According to r2SCAN+D3(BJ), Lu4N2TeSSe (space group Cm, #8) has a mixing enthalpy with respect to C2/m Lu4N2S2Se and C2/m Lu4N2Te2Se of 23.52 meV atom⁻¹.